Simulation summary

According to r2SCAN+U, CdNiO2 in R-3m has a net spin moment of 0.00 μB/atom.
At the r2SCAN+rVV10 level, NaAlSiSe4 in I222 shows a net spin moment of 0.00 μB/atom.
According to DFT (r2SCAN), monoclinic Tc4RuB2 in C2/c, no. 15 has a net spin moment of 0.00 μB/atom.
According to r2SCAN+rVV10, rhombohedral Hf2NbHS6 in R3m, no. 160 has a net spin moment of 0.00 μB/atom.
At the r2SCAN+rVV10 level, triclinic Sm3(BO3)S3 in P-1, no. 2 (remark: 4f moments left out) shows a net spin moment of 0.00 μB/atom.
At the DFT (r2SCAN) level, rhombohedral RbInMo2O8 in R-3, no. 148 shows a net spin moment of 0.00 μB/atom.
At the DFT (r2SCAN) level, tetragonal PdInSb in I4/mmm, no. 139 shows a net spin moment of 0.00 μB/atom.
At the r2SCAN+rVV10 level, tetragonal LiBiSe2 in P4/mmm, no. 123 shows a net spin moment of 0.00 μB/atom.
At the hybrid DFT (HSE06) level, In(CN2)F in Pmmm shows a net spin moment of 0.00 μB/atom.
At the DFT (r2SCAN) level, tetragonal LuPt2Au in P4/mmm, no. 123 shows a net spin moment of 0.00 μB/atom.
According to DFT (r2SCAN), hexagonal LiCa2Mg3 in P6_3/mmc, no. 194 has a net spin moment of 0.00 μB/atom.
According to DFT (PBEsol), SrTl4 in I4/m has a net spin moment of 0.00 μB/atom.
According to r2SCAN+rVV10, trigonal RaPbSn in P-3m1, no. 164 has a net spin moment of 0.00 μB/atom.
According to DFT (r2SCAN), tetragonal ScNiGa5 in P4/mmm, no. 123 has a net spin moment of 0.00 μB/atom.
According to DFT (r2SCAN), orthorhombic CuAsTe in Pnma, no. 62 has a net spin moment of 0.00 μB/atom.
At the DFT-LDA level, α-TiNBr shows a net spin moment of 0.00 μB/atom.